At the HSE06 on r2SCAN geometries level, an In atom (neighbours O at 2.10, 2.10, 2.19, 2.21, 2.22 and 2.35 Å; nearest metal In at 3.23 Å; 4.65 Å from the defect) at an O vacancy holding one H (charge 0; as H on metal; the missing O was bonded to 2 In and 1 Zn; nearest metals In at 1.9 Å, In at 2.3 Å, Zn at 2.4 Å, In at 3.2 Å and Zn at 3.3 Å) in low-density a-InGaZnO₄ (ρ = 5.53 g/cm³) (remark: not checked against measurements; a learned potential made the glass; this method's Ga and In couplings were 30 to 70% too small in two measured radicals; the isotropic part lacks core polarization; this form is never the stable one in HSE06) shows a Fermi contact term for ¹¹⁵In of 71.6 MHz, a weakest principal hyperfine coupling to the indium-115 nucleus of 70.5 MHz, a principal value of A(¹¹⁵In) with the second-largest magnitude of 71.0 MHz and a principal hyperfine parameter Aii of ¹¹⁵In (largest in magnitude) of 73.3 MHz.